First-principles data

Task: estimate the DFT (r2SCAN) result for CeRh3B2 [P6/mmm].
Answer: modulus of elasticity in shear 106.3 GPa and E-modulus 275 GPa

Task: estimate the hybrid DFT (HSE06) result for NaLi₂Cu₃O₆ [C2/m, monoclinic].
Answer: computed electronic band gap 2.45 eV

Task: estimate the DFT (PBEsol) result for NaMnO₂ [Cmc2₁, orthorhombic].
Answer: mass density 4.23 g/cc
In experiments on NaMnO2 (β, Pmmn), the density is 4.2 g/cm³.

Q: What does r2SCAN+U give for Sr₃Ni₂O₅ [Immm, orthorhombic]?
A: The V/N is 13.6 Å3/atom.

Task: estimate the DFT (PBE) result for LiMg₇Sn₄ [P4̄3m, cubic].
Answer: V/N 26.1 Å3/atom

Q: What does the Wannier-Mott model (on r2SCAN's masses and permittivity) give for K₃Ag₂Te₂Cl [R3̄m, rhombohedral]?
A: The Wannier–Mott exciton Rydberg energy Ry* is 0.050 eV and the Wannier-Mott exciton radius is 27.9 Å.

Task: estimate the DFT (r2SCAN) result for CsNaSrI₄ [Imma, orthorhombic].
Answer: ΔHf -1.71 eV/atom

Q: What does DFT (r2SCAN) give for ThNiAs₂ [P4/nmm, tetragonal] (remark: the magnetic order is undecided)?
A: The total magnetic moment per atom is 0.07 μ_B/atom.